Q: What does DFT (r2SCAN) give for Zr2Al3 [Fdd2]?
A: The T_c (μ* = 0.10) is 0.17 K and the T_c (μ* = 0.16) is 0.00 K.

Q: What does PBEsol+SOC give for Ta2HfC3 [#71]?
A: The T_c (μ* = 0.10) is 5.8 K and the T_c (μ* = 0.16) is 2.4 K.

Q: What does DFT (r2SCAN) give for Zn3YSi [#107]?
A: The T_c (μ* = 0.10) is 0.00 K and the T_c (μ* = 0.16) is 0.00 K.

Q: What does PBEsol+SOC give for AlTa2C MAX phase [#194]?
A: The T_c (μ* = 0.10) is 0.25 K and the T_c (μ* = 0.16) is 0.00 K.

Task: estimate the PBEsol+SOC result for GaHf2C [#194].
Answer: T_c (μ* = 0.10) 0.00 K and T_c (μ* = 0.16) 0.00 K

Task: estimate the PBEsol+SOC result for Sr2NiCuSb2 [P-6m2].
Answer: T_c (μ* = 0.10) 0.00 K and T_c (μ* = 0.16) 0.00 K

Q: What does PBEsol+SOC give for AuPtPdTi [#119]?
A: The T_c (μ* = 0.10) is 0.00 K and the T_c (μ* = 0.16) is 0.00 K.

Task: estimate the DFT (r2SCAN) result for Fe2P-type Pd2Ge.
Answer: T_c (μ* = 0.10) 0.00 K and T_c (μ* = 0.16) 0.00 K

Task: estimate the DFT (r2SCAN) result for LaAlSi2 [P-3m1].
Answer: T_c (μ* = 0.10) 0.73 K and T_c (μ* = 0.16) 0.00 K

Task: estimate the DFT (r2SCAN) result for fcc Th.
Answer: T_c (μ* = 0.10) 2.4 K and T_c (μ* = 0.16) 1.1 K

Task: estimate the PBEsol+SOC result for WMo3 [R-3m].
Answer: T_c (μ* = 0.10) 0.72 K and T_c (μ* = 0.16) 0.00 K

Task: estimate the DFT (r2SCAN) result for ZrSiSe [#129].
Answer: T_c (μ* = 0.10) 0.00 K and T_c (μ* = 0.16) 0.00 K